DFT results

Calculations on an H atom (neighbours Ga at 1.66 Å (which has 2 O), In at 2.06 Å (4 O); nearest O at 2.54 and 2.75 Å) at an O vacancy holding one H (charge 0; as H on metal; the missing O was bonded to 1 In, 1 Ga and 1 Zn; nearest metals Ga at 1.3 Å, Zn at 2.2 Å, In at 2.3 Å, In at 3.1 Å and Ga at 3.5 Å) in amorphous InGaZnO₄ generated with a cooling rate of 270 K/ps with LAK on r2SCAN geometries (remark: a learned potential made the glass; it may ionize in a larger cell; this form is never the stable one in HSE06) yield a s-orbital spin population in the atom's PAW sphere of 0.052 electrons.